Q: What does r2SCAN molecular dynamics give for the recoil ejection of H from the surface of Si0.5Ge0.5(100)(2×1) with one H at each end of every dimer, after taking up 3.3 × 10¹⁴ HF/cm² (kick along the outward normal to the H atom, which has 1 H-Ge bond to the surface and lies 1.79 Å below the highest atom, 1.22 nm² cell at 0 K, one trajectory after a recoil of 3.356 eV)?
A: The maximum restoring force on the H atom is 2.78 eV/Å, the displacement of H along the outward surface normal at the maximum restoring force is 0.53 angstrom, the exit angle relative to the surface normal as the hydrogen breaks free is 33 °, the kinetic energy of H parallel to the surface at the moment of escape is 0.05 eV, the kinetic energy of the substrate when H clears the surface is 0.02 eV and the largest slab-atom displacement at the moment the ejected H comes clear is 0.06 angstrom.